DFT results

We ran RPBE-D3//r2SCAN+rVV10 on SiMe2(NMe2)2 adsorbed on fluorinated anatase TiO2(101), with 5.2 terminal F and 5.2 bridging F per nm² (0.86 intact molecules per nm²) (remark: not checked against measurements; the gap nearly closes, so it's sensitive to the cell and method) and found that its binding energy to the surface (negative if bound) is -1.07 eV.

We ran RPBE//rev-vdW-DF2 on SiH2Cl2 adsorbed on Ru/Si-terminated CsCl-type RuSi(110) precovered with 12.3 O per nm² (0.97 nm² cell) (remark: the same calculation in rev-vdW-DF2 missed its lab check on clean surfaces; the surface itself rearranges; it may split as it lands; the layer has a lower arrangement that the search missed; the search may have missed a lower arrangement of the layer; may include a further rebuilding of the surface) and found that its ΔE_ads (negative for stable adsorption) is 0.22 eV.

When SiH4 adsorbed on Si-terminated PtSi(011) (axes b < a < c) precovered with 5.1 F per nm² (surface cell area 1.58 nm²) is calculated with optB88-vdW//rev-vdW-DF2 (remark: the same calculation in rev-vdW-DF2 missed its lab check on clean surfaces; it may split as it lands), the ΔE_ads (negative for stable adsorption) is -0.30 eV and the coverage-induced change in adsorption energy from the clean surface (positive if weaker) is -0.02 eV.

When CH3NCH2 adsorbed on silicon-terminated TaSi2(10-12) after deposition of 11.8 at./nm² of silicon (surface cell area 1.53 nm²) is calculated with optB88-vdW//rev-vdW-DF2 (remark: the same calculation in rev-vdW-DF2 missed its lab check on clean surfaces), the ΔE_ads (negative for stable adsorption) is -2.02 eV and the coverage-induced change in adsorption energy from the clean surface (positive if weaker) is -0.08 eV.

We ran r2SCAN+rVV10 on SiMe4 adsorbed on bare MgO(100) (0.71 intact molecules per nm²) (remark: not checked against measurements) and found that its binding energy to the surface (negative if bound) is -0.42 eV.

We ran r2SCAN+rVV10//rev-vdW-DF2 on MoF6 on Si-terminated Mo3Si(110) with 3.0 preadsorbed N(CH3)2 per nm² (surface cell area 1.35 nm²) (remark: the same calculation in rev-vdW-DF2 missed its lab check on clean surfaces; the layer rearranges into a higher form than its reference, and a lower one may exist) and found that its ΔE_ads (negative for stable adsorption) is -2.63 eV and its coverage-induced change in adsorption energy from the clean surface (positive if weaker) is -0.05 eV.

When AlEt3 adsorbed on θ-TaN(0001), with a full layer of NH in the places of the next N (1.12 intact molecules per nm²) is calculated with r2SCAN+rVV10 (remark: not checked against measurements; an idealized termination; counts from the monomer, though the vapour can be largely dimers), the binding energy to the surface (negative if bound) is -1.06 eV.

When PH3 on the (101) surface of α-cristobalite SiO2 carrying 4.9 Cl atoms per nm² (0.61 intact molecules per nm²) is calculated with r2SCAN+rVV10 in VASP (remark: not checked against measurements), the binding energy to the surface (negative if bound) is -0.23 eV.

When isopropyl alcohol adsorbate on the bare Pt(111) surface (0.94 intact molecules per nm²) is calculated with r2SCAN+rVV10 (remark: this method missed its lab check), the binding energy to the surface (negative if bound) is -0.91 eV.

We ran rev-vdW-DF2//r2SCAN+rVV10 on MeOH adsorbed on GaN(0001), with three Cl for every four top Ga atoms (coverage 0.95 per nm², intact) (remark: not checked against measurements; the slab has an unscreened polarization field; at best metastable, as a reacted form is lower in r2SCAN+rVV10) and found that its binding energy to the surface (negative if bound) is -0.38 eV.

We ran vdW-DF2 on SiMe4 adsorbed on bare Pd(111) (0.95 intact molecules per nm²) (remark: the same calculation in r2SCAN+rVV10 missed its lab check) and found that its binding energy to the surface (negative if bound) is -0.49 eV.

We ran optB88-vdW//rev-vdW-DF2 on HCOOH adsorbed on the Ru(0001) surface precovered with 2.9 × 10^14 CH2CHCH2/cm² (surface cell area 1.02 nm²) (remark: the same calculation in rev-vdW-DF2 missed its lab check on clean surfaces) and found that its ΔE_ads (negative for stable adsorption) is -0.90 eV and its coverage-induced change in adsorption energy from the clean surface (positive if weaker) is -0.04 eV.

When Rh(hfac)(CO)2 adsorbed on Rh(111) precovered with 2.5 I per nm² (1.57 nm² cell, hfac: hexafluoroacetylacetonate) is calculated with RPBE//rev-vdW-DF2 (remark: the same calculation in rev-vdW-DF2 missed its lab check on clean surfaces), the ΔE_ads (negative for stable adsorption) is 0.11 eV and the coverage-induced change in adsorption energy from the clean surface (positive if weaker) is 0.52 eV.

When SiH3N(CH3)2 on Co/Si-terminated CoSi(100) with preadsorbed Cp (1.9 nm⁻²) (surface cell area 1.56 nm²) is calculated with rev-vdW-DF2 (remark: this method missed its lab check on clean surfaces; it may split as it lands), the ΔE_ads (negative for stable adsorption) is -1.88 eV.

We ran RPBE-D3//r2SCAN+rVV10 on acetic acid adsorbed on amorphous Ta2O5 with 4.7 OH per nm² (0.79 intact molecules per nm²) (remark: not checked against measurements; one small patch, and a learned potential made the glass; the surface is metastable, as it has a lower form; at best metastable, as a reacted form is lower in r2SCAN+rVV10) and found that its binding energy to the surface (negative if bound) is -0.99 eV.

When acetic acid adsorbed on fluorinated α-Al2O3(0001), with 5.1 terminal F and 5.1 bridging F per nm² (0.73 intact molecules per nm²) is calculated with rev-vdW-DF2//r2SCAN+rVV10 (remark: not checked against measurements; a bond of the surface opens), the binding energy to the surface (negative if bound) is -1.67 eV.